Calculated properties

| compound | case | method | remark | most stable charge state [e] |
|---|---|---|---|---|
| extra Ge atom in H-free amorphous silicon oxycarbide with 9% C | Fermi level at mid-gap | PBEsol on r²SCAN geometries | not checked against measurements; the glass is a bond-switching model; no lower charge was tried | 0.00 |